Co7Sn [No. 225] | r2SCAN | volume 12.1 Å³ per atom